aqueous [Ni(C6H5O2)(H2O)4]⁺ ion, octahedral, triplet, ligand bound by 1 phenolic O and 1 phenolic OH, protonated at coordinated phenolic O; ligand, in any protonation state: catecholate by B3LYP-D4/C-PCM with 12 explicit outer waters -> mean bond length from Ni to the ligand's phenolic O 2.043 Å, mean bond length from Ni to the ligand's phenolic OH 2.093 Å, Ni–water bond distance (avg.) 2.116 angstrom, number of hydrogen bonds accepted from the solute by outer-shell water molecules 9, number of hydrogen bonds donated to the solute by outer-shell water molecules 6